First-principles data

GaN (gallium nitride), defect pair of Fe on the Ga site and Cd on the Ga site, ground-state structure at each charge state q / HSE06 (remark: its two charges lie on unlike sites or axes; not checked against measurements) / (-/0) acceptor level above the valence band 0.80 eV / pressure coefficient of the (0/-1) transition level relative to the valence band maximum 8 meV/GPa / pressure coefficient of the (0/-1) transition level relative to the conduction band, as depth below the CBM 30 meV/GPa
InP (indium phosphide), defect pair of a H interstitial defect and S on the P site, ground-state structure at each charge state q / DD-r²SCAN (remark: the pair may not be bound) / (0/2+) transition level above the valence band 0.81 eV / pressure coefficient of the (+2/0) transition level relative to the valence band maximum -37 meV/GPa / pressure coefficient of the (+2/0) transition level relative to the conduction band, as depth below the CBM 125 meV/GPa